HSE06 gives substitutional Li in Ru (substitution level 1/36) a mean density of states in a window of roughly ±0.4 eV centred on EF of 0.633 states/eV per atom.
r²SCAN+SOC gives Mg2Hf3ZrIn2 (Fmmm, no. 69) a mean density of states in a window of roughly ±0.4 eV centred on EF of 0.761 states/eV per atom.
HSE06 gives a Te-for-S substitution (next to 2 La and 4 Y) in La3Y5S8 (R-3m, no. 166) (substitution level 1/16) a mean density of states in a window of roughly ±0.4 eV centred on EF of 0.372 states/eV per atom.
r²SCAN+rVV10 predicts that a Ni-for-Rh substitution in RhPtGe (F-43m, no. 216) (substitution level 1/8) has a mean density of states in a window of roughly ±0.4 eV centred on EF of 0.312 states/eV per atom.
PBEsol predicts that a P-for-As substitution in Sc3AsS2 (P-3m1, no. 164) (substitution level 1/4) has a mean density of states in a window of roughly ±0.4 eV centred on EF of 0.425 states/eV per atom.
rMS-RPBEl gives a neutral Ni-on-Au antisite in Ni2AuSn2 (P3m1) (30-atom cell) a mean density of states in a window of roughly ±0.4 eV centred on EF of 0.423 states/eV per atom.
HISS gives a C-for-B substitution in HfCo2B2 (I4/mmm, no. 139) (substitution level 1/10) a mean density of states in a window of roughly ±0.4 eV centred on EF of 0.205 states/eV per atom.
r²SCAN+SOC predicts that a neutral missing As atom in Ba2Au2SnAs (P-6m2, no. 187) (simulation box of 24 atoms) (remark: doubtful) has a mean density of states in a window of roughly ±0.4 eV centred on EF of 0.402 states/eV per atom.
SCAN+rVV10 predicts that a neutral missing Ag atom in SrPdAg4 (F-43m, no. 216) (simulation box of 24 atoms) has a mean density of states in a window of roughly ±0.4 eV centred on EF of 0.295 states/eV per atom.
PBEsol predicts that a Fe-for-Rh substitution in BaRh2P2 (I4/mmm, no. 139) (substitution level 1/10) has a mean density of states in a window of roughly ±0.4 eV centred on EF of 0.595 states/eV per atom.
HSE06 gives ZrNbB2 (C2, no. 5) a mean density of states in a window of roughly ±0.4 eV centred on EF of 0.285 states/eV per atom.
HSE06 predicts that CaPd6Cu6 (C2/m, no. 12) has a mean density of states in a window of roughly ±0.4 eV centred on EF of 0.209 states/eV per atom.
BEEF-vdW gives a Zn-for-Al substitution (10-fold site) in LaMn4Al8 (C2/m, no. 12) (substitution level 1/16) (remark: not the ground state) a mean density of states in a window of roughly ±0.4 eV centred on EF of 0.678 states/eV per atom, a spin polarization around the Fermi energy of -32.08 %, a total spin moment per cell of 19.92 μB and a largest local spin magnetic moment μ_spin of 2.603 μB.
TM predicts that a vanadium-for-Nb substitution in Nb2In (I4/mmm, no. 139) (substitution level 1/18) has a mean density of states in a window of roughly ±0.4 eV centred on EF of 0.887 states/eV per atom.
HSE06 predicts that a neutral Pt vacancy (6-fold site) in Sr2CaPt8Pd (C2/m) (36-atom cell) has a mean density of states in a window of roughly ±0.4 eV centred on EF of 0.458 states/eV per atom.
PBEsol predicts that Bi substituting for Zr (8-fold site) in Mn5Si3-type Zr5Si3 (P63/mcm) (3.33% Bi) has a mean density of states in a window of roughly ±0.4 eV centred on EF of 0.566 states/eV per atom.
PBEsol gives Re substituting for Co in TaCo2 (Fd-3m) (1 in 16) a mean density of states in a window of roughly ±0.4 eV centred on EF of 1.365 states/eV per atom, a spin polarization around the Fermi energy of -7.28 % and a largest local spin magnetic moment μ_spin of 0.353 μB.
HSE06 predicts that Ca2Zn4InGa3 (P-4m2, no. 115) has a mean density of states in a window of roughly ±0.4 eV centred on EF of 0.285 states/eV per atom.
HSE06 gives Sr4PdZn3 (Pmm2, no. 25) a mean density of states in a window of roughly ±0.4 eV centred on EF of 0.581 states/eV per atom.
HSE06 gives a neutral missing Pt atom (site 1 of 4) in ordered PtS1.25Te0.75 (Pm, no. 6) (simulation box of 24 atoms) a mean density of states in a window of roughly ±0.4 eV centred on EF of 0.214 states/eV per atom.
vdW-DF3-opt2 gives Mg2Pt3Si (R-3m, no. 166) a mean density of states in a window of roughly ±0.4 eV centred on EF of 0.260 states/eV per atom.
HSE06 gives Bi substituting for Ti in L12 TiAl3 (Pm-3m) (1 in 8) a mean density of states in a window of roughly ±0.4 eV centred on EF of 0.450 states/eV per atom.
rev-vdW-DF2 gives TiV5W2 (I4/mmm) a mean density of states in a window of roughly ±0.4 eV centred on EF of 1.416 states/eV per atom.
r2SCAN predicts that V2Al3 (C2/m, no. 12) (remark: doubtful: the average over energy may be far from the value at the Fermi level itself, and can even change the other way) has a mean density of states in a window of roughly ±0.4 eV centred on EF of 0.408 states/eV per atom.
PBEsol gives a neutral Mo-on-Zr antisite (site 1 of 3) in Zr3TiMoC5 (Cm) (30-atom cell) a mean density of states in a window of roughly ±0.4 eV centred on EF of 0.297 states/eV per atom.
r2SCAN predicts that W3P2N (P-62c, no. 190) has a mean density of states in a window of roughly ±0.4 eV centred on EF of 0.468 states/eV per atom.
LDA gives a Li-for-Ga substitution (site 1 of 2) in BaSrGa2Al2 (P4mm, no. 99) (substitution level 1/8) a mean density of states in a window of roughly ±0.4 eV centred on EF of 0.449 states/eV per atom.
BEEF-vdW predicts that Ca2PdAl3 (R-3m, no. 166) has a mean density of states in a window of roughly ±0.4 eV centred on EF of 0.486 states/eV per atom.
HSE06 gives a B-for-N substitution (site 3 of 3) in Hf3ZrN3 (R3m, no. 160) (substitution level 1/12) a mean density of states in a window of roughly ±0.4 eV centred on EF of 0.350 states/eV per atom.
LDA gives D019 WIr3 a mean density of states in a window of roughly ±0.4 eV centred on EF of 0.576 states/eV per atom.
r²SCAN+SOC gives Ta12Sn3Au (Fm-3) a mean density of states in a window of roughly ±0.4 eV centred on EF of 0.969 states/eV per atom.
PBEsol predicts that a neutral H interstitial in SrNi4SbAs2 (P4/mmm) (32-atom cell) has a mean density of states in a window of roughly ±0.4 eV centred on EF of 0.644 states/eV per atom.